First-principles data

Task: estimate the r2SCAN result for ordered Ge0.3125Si0.6875(113) surface (P1, #1) (remark: may be polar).
Answer: γ_surf 1.51 J m⁻²

Task: estimate the r2SCAN result for the (101) surface of NiCd3 (P42/mnm) (no spin).
Answer: γ_surf 0.91 J m⁻²

Q: What does r2SCAN+rVV10 give for a (0001)-oriented surface of bismuth antimonide (BiSb) (R3m, #160)?
A: The γ_surf is 0.37 J m⁻².

Q: What does r2SCAN give for D03-ordered triiron aluminide(110) surface?
A: The γ_surf is 2.10 J m⁻².

Task: estimate the r2SCAN result for IrGe2(110) surface (Fm-3m, #225).
Answer: γ_surf 1.03 J m⁻²

Task: estimate the r2SCAN result for the (11-22) surface of CaBeSbH (P3m1).
Answer: γ_surf 0.80 J m⁻²

Q: What does r2SCAN give for Ti2Ge3(010) surface (Cmce, #64)?
A: The γ_surf is 1.40 J m⁻².

Q: What does r2SCAN give for Hf6Zn7(10-11) surface (R-3m, #166)?
A: The γ_surf is 1.90 J m⁻².